{"formula": "silicon (100) surface, initially bare with p(2×2) buckled dimers, with 0.8 × 10¹⁴ S atoms/cm² adsorbed", "case": "reaction S(g) → S(surface), 1.18 nm² cell", "xc": "r2SCAN+rVV10", "remark": "this method missed its lab check on metals", "mean energy of reaction for building up this coverage from zero [eV]": -4.97}
{"formula": "aqueous [Ni(H2O2)(O2)(H2O)4]⁺", "case": "octahedral, quartet, ligand bound by 1 O and 1 OH, protonated at O and coordinated O; ligand, in any protonation state: peroxide", "xc": "B3LYP-D4/C-PCM with no outer waters", "remark": "a ligand is largely a radical, so the oxidation state is only formal", "Ni–ligand bond length (O donor) [angstrom]": 2.048, "bond length from Ni to the ligand's OH [Å]": 2.119, "r_min(Ni–O_water) [angstrom]": 2.079, "longest Ni–O(aqua) distance [angstrom]": 2.099}
{"formula": "fcc Ir Σ5 (001) twist grain boundary containing Th", "case": "substituting for Ir 1.2 Å from the boundary plane, one solute atom per 0.74 nm²", "xc": "r2SCAN", "remark": "this method missed its lab check", "ΔE_seg (bulk Ir substitutional reference, negative = exothermic segregation) [eV]": -1.58}
{"formula": "bare Ge(100) in the p(2×2) buckled-dimer reconstruction", "case": "N atom (bonded to 2 C and Zr) of intact adsorbed ZrCp(NMe2)3, coverage 0.78 per nm²", "xc": "r2SCAN ΔSCF on r2SCAN+rVV10 geometries", "remark": "not checked against measurements; less sure, as electrons probably drifted into a level that the hole pulls down", "N 1s core-level shift (CLS) vs. gas-phase CpZr(NMe2)3 N bonded to 2 C and Zr, mean of 3 alike atoms [eV]": 1.26, "final-state (screening) part of the N 1s shift (relative to N bonded to 2 C and Zr in gaseous ZrCp(NMe2)3, a mean over 3 such atoms) [eV]": -1.58}
{"formula": "silicon carbide", "sg": "P63mc, no. 186", "case": "He occupying an interstitial site at a (4,2)-type single Shockley fault lying in the (0001) plane, 6H polytype, Zhdanov numbers counted towards the Si face, charge 0", "xc": "HSE06 on r2SCAN geometries", "remark": "not checked against measurements", "segregation energy E_fault − E_bulk for the lowest site near the fault's middle [eV]": 0.000}
{"formula": "Si2N2O layer on the (001) surface of silicon", "case": "Si atom (bonded to 1 O at 1.67 Å and 3 N at 1.69 to 1.71 Å; 1.6 Å from the defect's centre; 1.4 Å into the amorphous Si2N2O from the interface) at an N vacancy (charge +1; 0.7 Å into the amorphous Si2N2O from the interface) in a stack", "xc": "HSE06", "remark": "one small model of the interface; atoms move off their sites", "Si IAO charge (ground state) [e]": 1.57}
{"formula": "gaseous HfCp2Cl", "case": "name: chlorobis(cyclopentadienyl)hafnium", "xc": "binary-encounter-Bethe (BEB) theory on G0W0 levels//ωB97X-D3(BJ)", "remark": "not checked against measurements", "total ionisation cross section σ_ion for 8 eV electrons [Å²]": 0.558, "total ionisation cross section σ_ion for 10 eV electrons [Å²]": 1.52, "total ionisation cross section σ_ion for 12 eV electrons [Å²]": 3.57, "total ionisation cross section σ_ion for 15 eV electrons [Å²]": 7.62, "total ionisation cross section σ_ion for 20 eV electrons [Å²]": 14.7, "total ionisation cross section σ_ion for 30 eV electrons [Å²]": 24.5}
{"formula": "zincblende gallium(III) arsenide", "case": "N substituting for As complexed with Si substituting for Ga (N_{As}–Si_{Ga}), charge 0, spin 1/2, about Cs symmetry, nucleus: Ga with 4 As at 2.45 to 2.48 Å, 6.7 Å from the atom with the most spin, mean of 2 alike", "xc": "r2SCAN on HSE06 geometries", "remark": "this charge is never the stable one; probably depends on the cell's size; rough, as it's sensitive to the k-mesh; the isotropic part lacks core polarization; in a test radical the isotropic part was over 25% off the all-electron value", "gallium-69 contact hyperfine constant [MHz]": 107, "b(⁶⁹Ga) (axial hf term, A∥ = a + 2b) [MHz]": 1.89}